With r²SCAN ΔSCF, we obtain for a Ga atom (with a share of the trapped electrons; neighbours O at 1.86, 1.88 and 1.92 Å; nearest metal Ga at 2.59 Å; 1.59 Å from the defect) at an O vacancy (charge 0; the missing O was bonded to 3 Ga; nearest metals Ga at 1.4 Å, Ga at 1.6 Å, Ga at 2.8 Å, Ga at 3.2 Å and Ga at 3.4 Å) in a-InGaO (In:Ga = 1:5) (remark: not checked against measurements; a learned potential made the glass) a core-level Ga 2p binding-energy shift (relative to its element's mean in the defect-free film) of -0.51 eV. With r²SCAN ΔSCF, we obtain for a Ga atom (with a share of the trapped electrons; neighbours O at 1.92, 1.93 and 1.96 Å; nearest metal Ga at 2.39 Å; 3.39 Å from the defect) at interstitial H (charge -1; as a hydroxyl; nearest metals Ga at 2.5 Å, Ga at 2.5 Å, Ga at 2.5 Å, Zn at 2.6 Å and Ga at 3.2 Å) in a-GaZnO (Ga:Zn = 5:1) (remark: not checked against measurements; a learned potential made the glass; metals trap two of the electrons; without the cell's charged background, about 0.2 eV higher per unit of positive charge) a core-level Ga 2p binding-energy shift (relative to its element's mean in the defect-free film) of -0.14 eV. Calculations on a metal with a share of the trapped electrons at interstitial H (charge -1; with two electrons trapped on metals) in a-GaZnO (Ga:Zn = 1:2) with r²SCAN ΔSCF (remark: not checked against measurements; a learned potential made the glass; without the cell's charged background, about 0.2 eV higher per unit of positive charge; some sites may ionize in a larger cell; some sites aren't minima in HSE06; most sites include a lasting rearrangement of the glass; most sites are probably less stable than at charge +1) yield a core-level Ga 2p binding-energy shift (relative to its element's mean in the defect-free film, mean over 18 sites where that is Ga) of -0.68 eV, a core-level Ga 2p binding-energy shift (relative to its element's mean in the defect-free film, lowest of 18 sites where that is Ga) of -1.26 eV and a core-level Ga 2p binding-energy shift (relative to its element's mean in the defect-free film, highest of 18 sites where that is Ga) of 0.09 eV. With LAK ΔSCF on r²SCAN geometries, we obtain for a Ga atom (with a share of the trapped electrons; neighbours O at 1.87, 1.90 and 1.93 Å; nearest metal In at 2.72 Å; 1.76 Å from the defect) at an O vacancy (charge 0; the missing O was bonded to 2 In and 2 Ga; nearest metals Ga at 1.8 Å, In at 1.9 Å, Ga at 2.4 Å, In at 2.6 Å and Ga at 3.4 Å) in amorphous InGaZnO4 of low density (5.53 g/cm³) (remark: not checked against measurements; a learned potential made the glass) a core-level Ga 2p binding-energy shift (relative to its element's mean in the defect-free film) of -0.94 eV. With HSE06 ΔSCF on r²SCAN geometries, we obtain for the C–Ga complex (CN–GaAl) in wurtzite AlN (charge -1, atom: Ga with 1 C at 1.92 Å and 3 N at 1.98 to 1.99 Å, part of the defect) (remark: such values missed their lab check, which had only other elements) a core-level Ga 2p binding-energy shift (relative to Ga on Al's site at charge 0) of -1.14 eV. With r²SCAN ΔSCF, we obtain for a Ga atom (neighbours O at 1.85, 1.85, 1.85 and 1.87 Å; nearest metal Ga at 2.94 Å; 2.57 Å from the defect) at an O vacancy (charge +2; the missing O was bonded to 3 Ga; nearest metals Ga at 2.2 Å, Ga at 2.6 Å, Ga at 2.6 Å, Ga at 3.1 Å and Ga at 3.2 Å) in amorphous In-Ga oxide (In:Ga = 1:2) (remark: not checked against measurements; a learned potential made the glass; includes a lasting rearrangement of the glass; without the cell's charged background, about 0.2 eV higher per unit of positive charge) a core-level Ga 2p binding-energy shift (relative to its element's mean in the defect-free film) of 0.53 eV. Calculations on a Ga atom (with a share of the trapped electrons; neighbours O at 1.87, 1.92 and 1.98 Å; nearest metal Ga at 2.45 Å; 1.82 Å from the defect) at an O vacancy holding one H (charge -1; as H on metal; the missing O was bonded to 3 Ga; nearest metals Ga at 1.7 Å, Ga at 1.8 Å, Ga at 2.2 Å, Zn at 2.9 Å and Ga at 3.1 Å) in a-GaZnO (Ga:Zn = 2:1) with LAK ΔSCF on r²SCAN geometries (remark: not checked against measurements; a learned potential made the glass; metals trap two of the electrons; without the cell's charged background, about 0.2 eV higher per unit of positive charge) yield a core-level Ga 2p binding-energy shift (relative to its element's mean in the defect-free film) of -0.19 eV. With LAK ΔSCF on r²SCAN geometries, we obtain for a Ga atom (neighbours O at 1.86, 1.89, 1.93, 2.00 and 2.01 Å; nearest metal Ga at 2.76 Å; 3.6 Å from the defect) at an O vacancy (charge +2; the missing O was bonded to 3 Ga; nearest metals Ga at 1.6 Å, Ga at 2.0 Å, Ga at 2.1 Å, Ga at 3.6 Å and Ga at 3.6 Å) in amorphous Ga₂O₃ (remark: not checked against measurements; a learned potential made the glass; includes a lasting rearrangement of the glass; without the cell's charged background, about 0.2 eV higher per unit of positive charge) a core-level Ga 2p binding-energy shift (relative to its element's mean in the defect-free film) of 0.15 eV.